Calculated properties

Task: estimate the optB86b-vdW result for a V_Se^0 center in cubic AgPd2Se4 (Fd-3m, cubic) (56-atom supercell).
Answer: density of states within about 0.4 eV of the Fermi level 0.489 states/eV per atom

Task: estimate the GGA-PBEsol result for a (100)-oriented surface of tetragonal CrHoO4 (I41/amd, tetragonal) (slab thickness = 10.7 Å) (remark: doubtful).
Answer: net magnetic moment 0.5 μB/atom